First-principles data

r²SCAN predicts that MnTa3N4 [P2/c] has a highest magnetic moment on any atom of 3.97 μ_B, a magnetization of 0.01 T and an unsigned degree of spin polarisation at E$_F$ of 18 %.
r²SCAN predicts that Ba$_2$MnTeO$_6$ [Fm-3m] has a ΔH$_f$ of -2.32 eV per atom.
r²SCAN gives PbSbF$_9$ [C2/c] a net magnetization of 0.00 μB per atom.
r²SCAN gives Ta$_4$VSb$_4$ [I4/m] a K$_0$ of 94 GPa.
PBEsol predicts that SbO$_2$F [P2$_1$/c] has a net magnetization of 0.00 μB per atom.
HSE06 predicts that NaAlSiS$_4$ [I-4] has a V/N of 23.9 Å^3/atom.
HSE06 gives Rb$_2$LuYO$_4$ [Pnnm] a ΔH$_f$ of -2.76 eV per atom.
r²SCAN predicts that Ni$_2$AlSi [P2$_1$] has a net magnetization of 0.00 μB per atom.
PBE gives Li3U2Sb3 [P63/mcm] a net magnetization of 0.67 μB per atom.
r2SCAN+rVV10 gives BaFe$_2$Se$_4$ [I-4] a V/N of 29.0 Å^3/atom.
PBEsol predicts that SmInSn$_2$ [P4/mmm] has a ΔH$_f$ of -0.55 eV per atom.
r²SCAN gives TiVMn$_2$Ga [I4mm] (remark: the magnetic order is undecided) a net magnetization of 0.63 μB per atom.
r²SCAN predicts that CsCr$_2$OS$_2$ [P4/mmm] has a net magnetization of 0.00 μB per atom.
r2SCAN+D4 gives (PCl$_4$)(ICl$_2$) [P-42$_1$m] a theoretical direct band gap of 2.48 eV.
r²SCAN predicts that Lu$_{12}$Ni$_5$Ga$_2$ [Imm2] has a net magnetization of 0.06 μB per atom.
r2SCAN+U predicts that Fe4B6O13 [P63mc] has a theoretical density of 4.12 g/cm^3 and a ΔE vs. competing phases of 169 meV atom⁻¹.
r²SCAN gives NaMn(CN)$_3$ [R-3] (remark: the magnetic order is undecided) a highest magnetic moment on any atom of 4.13 μ_B, a magnetization of 0.00 T and an energy of the lowest non-ferromagnetic order relative to the ferromagnetic state of -1 meV per magnetic atom.
r²SCAN gives Mg$_2$Cr$_3$MoO$_8$ [R-3m] a highest magnetic moment on any atom of 2.40 μ_B, a magnetization of 0.47 T and an energy of the lowest non-ferromagnetic order relative to the ferromagnetic state of -117 meV per magnetic atom.
r²SCAN gives Rb4NaYO4 [I222] a net magnetization of 0.00 μB per atom.
r²SCAN gives CoAsS [Pca21] a net magnetization of 0.00 μB per atom.
r2SCAN+rVV10 gives TlY$_2$O$_3$Cl$_3$ [P-3m1] a G of 19 GPa and a modulus of elasticity in tension of 50 GPa.
r2SCAN+rVV10 gives TcBr$_4$ [P2/m] a ΔH$_f$ of -0.52 eV per atom.
r2SCAN+rVV10 predicts that Tl$_2$O [R-3m] has a K$_0$ of 29 GPa.
r2SCAN+rVV10 gives AsTeI [P3m1] a theoretical density of 5.72 g/cm^3, a ΔE vs. competing phases of -31 meV atom⁻¹ and a cohesive energy of 2.46 eV per atom.
PBE gives RuBeSi [I4mm] a theoretical density of 6.77 g/cm^3, a ΔE vs. competing phases of 55 meV atom⁻¹, a cohesive energy of 5.58 eV per atom and an electronic DOS g(E$_F$) of 0.02 per eV per atom.
r2SCAN+rVV10 gives NaAgS [Fddd] a net magnetization of 0.00 μB per atom.
r²SCAN predicts that Sc$_2$Pt$_2$Sn [P3m1] has a net magnetization of 0.00 μB per atom.
r²SCAN predicts that Mn$_2$GeO$_6$ [P-31m] has a highest magnetic moment on any atom of 2.39 μ_B, a magnetization of 0.00 T and an energy of the lowest non-ferromagnetic order relative to the ferromagnetic state of -25 meV per magnetic atom.
r²SCAN predicts that Ba$_2$Sr$_{48}$Zn$_{21}$ [P2/m] has a net magnetization of 0.00 μB per atom.
r²SCAN gives KReCl6 [P42/m] a V/N of 28.3 Å^3/atom.
r2SCAN+rVV10 gives NaPbCl$_3$ [Pnma] a theoretical bandgap energy of 4.08 eV.
r2SCAN+rVV10 predicts that V$_2$MoO$_8$ [P1] (no spin) has a theoretical density of 3.80 g/cm^3.